Computed values

dimerized Si(100) (2×1) with a single Br chemisorbed on every dimer atom, one impact of a neutral 25 eV Cl atom, impinging normally, impact parameters 0.93 Å (Br, 2.1 Å above the top) and 0.70 Å (Si, at the top), slab 0 K, depth below the host's uppermost atom, negative if above by r²SCAN molecular dynamics (remark: one trajectory, not a mean) => E_kin of the slab at 30.4 fs 8.71 eV, E_kin of the slab at 37.9 fs 10.48 eV, E_kin of the slab at 76.6 fs 17.24 eV, E_kin of the slab at 209.7 fs 11.61 eV, E_kin of the slab at 321 fs 4.22 eV, E_kin of the slab at 429 fs 6.30 eV